Computed values

Formula; System; Method; Remark; ¹⁷O isotropic hyperfine coupling constant [MHz]; Principal ¹⁷O hyperfine coupling constant of smallest magnitude [MHz]; ¹⁷O hyperfine coupling Ayy (intermediate-magnitude principal value) [MHz]; Largest-magnitude principal component of the oxygen-17 hyperfine interaction [MHz]
low-density amorphous structure of InGaZnO₄ at 5.24 grams per cubic centimetre; "O atom (neighbours Zn at 1.99 Å (which has 4 O), In at 2.14 Å (4 O), In at 2.16 Å (4 O), In at 2.38 Å (6 O); 2.74 Å from the defect) at an O vacancy (charge +1; the missing O was bonded to 2 In and 2 Zn; nearest metals In at 2.2 Å, Zn at 2.4 Å, In at 2.5 Å, Zn at 2.6 Å and Ga at 3.7 Å)"; HSE06 on r2SCAN geometries; "not checked against measurements; a learned potential made the glass; this form is never the stable one in HSE06"; -65.8; -57.2; -57.5; -82.8